First-principles data

DFT (r2SCAN) predicts that a Pt-on-Au substitution in Au2InPd [P4/mmm] (1 in every 16 substituted) has a density of states within about 0.4 eV of the Fermi level of 0.382 states/eV per atom. HISS predicts that alpha-Ti [P6_3/mmc] has a density of states within about 0.4 eV of the Fermi level of 0.617 states/eV per atom. HISS predicts that a Cd-on-Al substitution (site 2 of 2) in AgAl3La12 [P4/mmm] (1 in every 6 substituted) has a density of states within about 0.4 eV of the Fermi level of 0.997 states/eV per atom. DFT (PBEsol) predicts that a neutral Pt-site vacancy (site 2 of 4) in CuPt2 [P-1] (36-atom supercell) has a density of states within about 0.4 eV of the Fermi level of 0.870 states/eV per atom. DFT (LDA) predicts that SrNb6Sn6 [P6/mmm] has a density of states within about 0.4 eV of the Fermi level of 0.580 states/eV per atom. r2SCAN-L predicts that a Mg-on-Sc substitution (3-fold site) in PSc3 [Pnma] (1 in every 24 substituted) has a density of states within about 0.4 eV of the Fermi level of 0.996 states/eV per atom. hybrid DFT (HSE06) predicts that a neutral C-site vacancy in CIn2Ir2Ni4 [P4/mmm] (36-atom supercell) has a density of states within about 0.4 eV of the Fermi level of 0.359 states/eV per atom. DFT (PBEsol) predicts that Ba3Ni2O6 [I4/mmm] has a density of states within about 0.4 eV of the Fermi level of 0.623 states/eV per atom, a spin polarisation near the Fermi level of 2.93 % and a largest spin moment on one atom of 0.581 μB. DFT (r2SCAN) gives a Zr-on-Nb substitution in Mo6NbTaTi [Fmm2] (1 in every 4 substituted) a density of states within about 0.4 eV of the Fermi level of 0.712 states/eV per atom. DFT (PBEsol) gives the neutral He interstitial in In6Zr [Fm-3m] (28-atom supercell) a density of states within about 0.4 eV of the Fermi level of 0.517 states/eV per atom. DFT (PBEsol) gives a Cl-on-O substitution (site 5 of 7) in LaO7Ti3 [P2_1/m] (1 in every 28 substituted) a density of states within about 0.4 eV of the Fermi level of 0.398 states/eV per atom. hybrid DFT (HSE06) gives Lu2Pd6Sc3Y [Immm] a density of states within about 0.4 eV of the Fermi level of 0.501 states/eV per atom and an energy of mixing from YScPd2 and LuScPd2 in the Fm-3m structure of 0.607 meV/atom. hybrid DFT (HSE06) gives CoNi6Ti [P4/mmm] a density of states within about 0.4 eV of the Fermi level of 0.287 states/eV per atom, a spin polarisation near the Fermi level of -43.91 % and a largest spin moment on one atom of 2.307 μB. TM gives a Lu-on-Hf substitution (4-fold site) in Hf3Si2 [P4/mbm] (1 in every 24 substituted) a density of states within about 0.4 eV of the Fermi level of 0.672 states/eV per atom. MS-B86bl predicts that a Cu-on-Al substitution in Al3Fe2Si [Fd-3m] (1 in every 12 substituted) has a density of states within about 0.4 eV of the Fermi level of 0.532 states/eV per atom. r2SCAN+SOC predicts that W3TaMo2Al2 [Pmm2] has a density of states within about 0.4 eV of the Fermi level of 0.339 states/eV per atom and an energy of mixing from W3Mo3Al2 and W3Ta3Al2 in the Pmm2 structure of -20.97 meV/atom.